First-principles data

HSE06+D3 run on monoclinic C4Cl6Ge2O4Ru (P21/c), at 3 GPa finished: longest distance from O to its first shell of neighbours = 1.131 Å, change in volume = -17.80 %
DFT (r2SCAN) run on orthorhombic Bi2GeO5 (Cmc21), under biaxial strain of -1% in the (100) plane finished: longest distance from O to its first shell of neighbours = 2.790 Å, strain normal to the (100) plane = 0.758 %